Computed values

According to r2SCAN, rhombohedral BiGdO3 in R-3 has a ΔHf of -2.45 eV atom⁻¹.
According to r2SCAN, Ti4AgC3 in P63/mmc has a ΔHf of -0.78 eV atom⁻¹.
At the PBEsol level, tetragonal La3Si2 in P4/mbm shows a ΔHf of -0.65 eV atom⁻¹.
At the r2SCAN level, Hf3NbC4 in R-3m shows a ΔHf of -0.99 eV atom⁻¹.
At the r2SCAN+rVV10 level, orthorhombic K2SiAs2 in Ibam shows a ΔHf of -0.58 eV atom⁻¹.
According to r2SCAN, tetragonal Al2Pd5Sc in I4/mmm has a ΔHf of -0.94 eV atom⁻¹.
According to r2SCAN, Pt5SnP in P4/mmm has a ΔHf of -0.41 eV atom⁻¹.
According to r2SCAN, hexagonal Ga2Sr in P6/mmm has a ΔHf of -0.60 eV atom⁻¹.
According to r2SCAN+U, rhombohedral Bi2Ca3Te6 in R-3m has a ΔHf of -1.16 eV atom⁻¹.
At the r2SCAN+U level, KLiMn2Si4O12 in C2/m shows a ΔHf of -2.76 eV atom⁻¹.
At the r2SCAN level, cubic PtSbS in P213 shows a ΔHf of -0.46 eV atom⁻¹.
At the r2SCAN level, monoclinic RuNdCa2O6 in Pc shows a ΔHf of -2.71 eV atom⁻¹.
At the r2SCAN level, triclinic Ba3Sb2O6 in P-1 shows a ΔHf of -2.40 eV atom⁻¹.
According to r2SCAN, orthorhombic UCaNa4O6 in Fdd2 has a ΔHf of -2.66 eV atom⁻¹.
At the r2SCAN level, β-Li2SO4 in P21/c shows a ΔHf of -2.04 eV atom⁻¹. In experiments on it, the formation enthalpy is -1436.4 kJ/mol, or -2.1268 eV/atom (298.15 K, solution calorimetry).
At the r2SCAN level, tetragonal TiErP in P4/nmm shows a ΔHf of -1.24 eV atom⁻¹.
According to HSE06, orthorhombic Sn3Ti2O10 in Cmm2 has a ΔHf of -2.26 eV atom⁻¹.
At the r2SCAN level, monoclinic In2MoO10Te2 in P21/c shows a ΔHf of -1.63 eV atom⁻¹.
According to r2SCAN, orthorhombic KPO2F2 in Pnma has a ΔHf of -2.70 eV atom⁻¹.
According to r2SCAN+rVV10, Sr2Sn(OH)8 in P21/c has a ΔHf of -1.75 eV atom⁻¹.
According to r2SCAN, HfTa2N in P4/nmm has a ΔHf of -0.91 eV atom⁻¹.
According to r2SCAN, tetragonal GdBaSb in I4/mmm has a ΔHf of -1.05 eV atom⁻¹.
According to r2SCAN, orthorhombic CaB2C6 in Fmm2 has a ΔHf of -0.20 eV atom⁻¹.
According to r2SCAN, Hg3ZnS4 in P-43m has a ΔHf of -0.39 eV atom⁻¹.